DFT results

| formula | space group | theory | minimum vertical band gap from one-shot GW with spin-orbit coupling [eV] | calculated Eg,dir − Eg (G0W0+SOC) [eV] |
|---|---|---|---|---|
| PbGe₂I₆ | P-31m | G₀W₀@r2SCAN (with r2SCAN's spin-orbit coupling added) | 2.63 | 0.00 |
| SiSeS | P2₁/c | G₀W₀@r2SCAN (with r2SCAN's spin-orbit coupling added) | 4.50 | 0.05 |
| defect chalcopyrite Al₂ZnSe₄ | - | G₀W₀@r2SCAN (with r2SCAN's spin-orbit coupling added) | 3.85 | 0.00 |
| SrSCl | Immm | G₀W₀@r2SCAN (with r2SCAN's spin-orbit coupling added) | 4.69 | 0.28 |